Simulation summary

At the DFT-r2SCAN level, Hg2Nb2O7 in Fd-3m shows a volumetric mass density of 8.06 g/cm³, an energy above the convex hull of competing phases of -11 meV per atom and an atomization energy per atom of 5.06 eV atom⁻¹.

At the DFT-r2SCAN level, the calcium magnesium tin telluride Ca₃MgSnTe₅ in R-3m, no. 166 shows a volumetric mass density of 4.78 g/cm³, an energy above the convex hull of competing phases of 38 meV per atom and an atomization energy per atom of 3.64 eV atom⁻¹.